crystal & case & functional & remark & lattice thermal conductivity at 300 K with defect scattering from force-constant changes only [W m-1 K-1] \\
\hline
4H-SiC & P replacing C (P_C), 4H polytype, quasicubic carbon site, +1 charge state, defect density 1 × 10²⁰ cm⁻³, without phonon-electron scattering, orientational average & PBEsol (partly with r2SCAN force constants) + T-matrix and Boltzmann transport & the same calculation in r2SCAN missed its lab check on dopants that give free carriers; the defect's scattering is probably a little low & 331 \\